First-principles data

- S5SbW (space group C2/c): DFT-r2SCAN avg. NN distance at the Sb site (4 neighbors) 2.421 Å
- Cd2SnGeP2Sb2 (space group C2): DFT-r2SCAN avg. NN distance at the Sb site (4 neighbors) 2.749 Å
- BaFe2Sb4O14 (space group C2/c): DFT-PBEsol avg. NN distance at the Sb site (4 neighbors) 1.921 Å
- Cd3Cl3Sb (space group Pm): DFT-r2SCAN avg. NN distance at the Sb site (4 neighbors) 2.710 Å
- GaO4Sb (space group C2/m): DFT-r2SCAN avg. NN distance at the Sb site (4 neighbors) 1.950 Å
- O7Sb2Sr2 (space group C2/m): DFT-HSE06 avg. NN distance at the Sb site (4 neighbors) 1.896 Å
- Al3SbSeS2 (space group Cm): r2SCAN+rVV10 avg. NN distance at the Sb site (4 neighbors) 2.800 Å
- Al2Ga2N3Sb (space group Cm): DFT-r2SCAN avg. NN distance at the Sb site (4 neighbors) 2.681 Å
- In3Ga2Sb5 (space group C2): DFT-r2SCAN avg. NN distance at the Sb site (4 neighbors) 2.767 Å
- CeK3S8Sb2 (space group P21/c): DFT-PBEsol avg. NN distance at the Sb site (4 neighbors) 2.359 Å
- BaO8Sb2Si (space group C2/m): DFT-HSE06 avg. NN distance at the Sb site (4 neighbors) 1.880 Å
- Al5As4Ga3Sb4 (space group Cm): DFT-r2SCAN avg. NN distance at the Sb site (4 neighbors) 2.659 Å
- AlGa5N3Sb3 (space group Cm): DFT-PBEsol avg. NN distance at the Sb site (4 neighbors) 2.946 Å
- In5GaSb3As3 (space group Cm): DFT-r2SCAN avg. NN distance at the Sb site (4 neighbors) 2.774 Å